Simulation summary

HSE06 hybrid DFT gives the (10-11) surface plane of RhPt<sub>4</sub> in #166 (7.1 Å film) (remark: doubtful: it includes the strain energy of another functional's geometry) a surface energy of 2.0 J/m².

HISS+SOC gives the (11-20) surface plane of BaTlAs in #156 (9.2 Å film) a computed band gap of 1.1 eV.

rev-vdW-DF2 predicts that Pt7Ag in Fm-3m has a density of states within about 0.4 eV of the Fermi level of 1.182 states/eV per atom.

HSE06 hybrid DFT gives LaY<sub>4</sub> in #166 a density of states within about 0.2 eV of the Fermi level of 1.329 states/eV per atom.

DFT (PBEsol) predicts that a (110) film of Au2Al (about 8 Å thick, with Ga for the outermost Al) (remark: doubtful) has a density of states within about 0.2 eV of the Fermi level of 0.348 states/eV per atom.

r2SCAN meta-GGA predicts that the (010) surface plane of AgCu<sub>6</sub> in #71 (5.2 Å film) has a computed band gap of 0.0 eV.

r2SCAN meta-GGA gives substitutional cerium on the thorium site (CeTh) in CaLa<sub>2</sub>ThN<sub>4</sub> in #139 (1 in 4) a lattice constant a of 5.146 Å, a lattice constant c of 10.66 Å, a mean distance from the doped site to its 6 nearest neighbours of 2.490 Å and a change in volume per atom of -0.694 %.

HISS predicts that the (101) surface plane of Ti<sub>4</sub>CoGe<sub>3</sub> in #140 (11.0 Å film) has a density of states within about 0.2 eV of the Fermi level of 0.473 states/eV per atom.